{"formula": "PbGaF7", "sg": "C2/m", "xc": "r²SCAN+rVV10", "electrons' distance to the next band at their edge [eV]": 2.04, "holes' least distance to the next band, among the states near their edge [eV]": 0.06, "hole mass in the lightest direction [mₑ]": 3.35, "hole mass in the heaviest direction [mₑ]": 25.44, "distance from the holes' edge to the other spin's [eV]": 0.00, "holes' distance to the next band at their edge [eV]": 0.22}
{"formula": "BeAl₂SiN₄", "sg": "#31", "xc": "DFT-r2SCAN", "electrons' distance to the next band at their edge [eV]": 0.55, "holes' least distance to the next band, among the states near their edge [eV]": 0.01, "hole mass in the lightest direction [mₑ]": 0.53, "hole mass in the heaviest direction [mₑ]": 3.34, "distance from the holes' edge to the other spin's [eV]": 0.00, "holes' distance to the next band at their edge [eV]": 0.10}